Simulation summary

gas-phase silylation Ni(CH2CHCH2)Cp + SiH4 → Ni(SiH3)Cp + CH3CHCH2 by ωB97X-D3(BJ) => reaction entropy at 298 K and 1 bar 79.5 J/(mol K), zero-point contribution to the reaction enthalpy 3.6 kJ/mol
CH₃CHC(O)CHCCHCHC(a) → CH₃CHC(O)CHC(a) + CHCHC(a) on the ruthenium (0001) surface by harmonic transition-state theory on r2SCAN+rVV10//rev-vdW-DF2 (remark: the same calculation in rev-vdW-DF2 missed its lab check on barriers) => log10 of the forward rate constant in s⁻¹ (200 °C) 1.9, log10 of the forward rate constant in s⁻¹ (300 °C) 3.9, log10 of the forward rate constant in s⁻¹ (400 °C) 5.3, log10 of the backward rate constant in s⁻¹ (300 °C, per site at unit coverages) 4.5
monoclinic ZrO₂, Fᵢ, total spin moment of 1 μB in the 0 charge state and 0 μB in the -1 charge state, with a metastable structure in the -1 charge state by HISS (remark: this method missed its lab check) => transition level above valence band (0/-1) 2.26 eV, transition level below conduction band (0/-1) 3.87 eV
AlF* + H* → Al* + HF* on the Ir(111) surface by RPBE//rev-vdW-DF2 (remark: a lower minimum lies just before the saddle; no saddle was found on the path; the top lies below the separated reactants or products) => energy of the proposed path's top above the separately adsorbed reactants 2.33 eV
4H-SiC, Taᵢ, 4H polytype, charge state +1 by r²SCAN (remark: such values missed their lab check; the frozen core may make Si's shifts 10 to 20% too large) => initial-state Si 2p binding-energy shift from the perfect crystal (one atom 2.3 Å from the defect's centre, the lower in value of 2 sorts there) 0.48 eV, initial-state Si 2p binding-energy shift from the perfect crystal (mean over 2 atoms 2.3 Å from the defect's centre, the higher in value of 2 sorts there) 0.88 eV, initial-state Si 2p binding-energy shift from the perfect crystal (mean over 2 atoms 2.5 Å from the defect's centre) 0.44 eV, initial-state Si 2p binding-energy shift from the perfect crystal (one atom 2.7 Å from the defect's centre) 0.49 eV, initial-state Si 2p binding-energy shift from the perfect crystal (mean over 2 atoms 3.6 Å from the defect's centre) 0.44 eV
near-interface Si dangling bond (back bonds: 2 Si, 1 O) in a HfO₂/SiO₂/Si(001) stack, 0.5 Å into the Si from interface 4, the lower (001) face of Si against SiO2, total charge 0, reaction: among the atoms of Si-H + HF, a step that breaks Si-H, O-H and Hf-F and forms Si-F, Hf-H and H-H by HISS (remark: one path at one site in one model; the start differs between HSE06 and r2SCAN; not checked against measurements) => reaction energy (final less initial state) 0.58 eV
Cl-capped silicon (100)-(2×1) surface, one Cl on each atom of the dimers, reaction Cl* + Ge2H6 → H* + GeH2(GeH3)Cl, 1.18 nm² supercell by HSE06-D3(BJ)//r2SCAN+rVV10 (remark: not checked against measurements) => reaction energy (from the separated reactants to the adsorbed products) 0.02 eV, reaction energy (from the separated reactants to the separated products) 0.25 eV, desorption energy of the gaseous product 0.23 eV
reaction Me-amd* → CH3CNCH3* + CH3N* on Al/Sc-terminated Al3Sc(111), Me-amd: N,N'-dimethylacetamidinate by optB88-vdW//rev-vdW-DF2 (remark: not checked against measurements) => reaction energy (each species adsorbed separately) -0.98 eV